{"formula": "NF3", "sg": "I-43d", "case": "(411) surface", "xc": "r2SCAN+rVV10", "surface energy γ [J/m2]": 0.07}
{"formula": "YBi₇Au₄O₁₈ (yttrium bismuth gold oxide)", "sg": "P1", "case": "(0 1 1)-oriented surface", "xc": "r2SCAN", "remark": "may be polar", "surface energy γ [J/m2]": 0.58}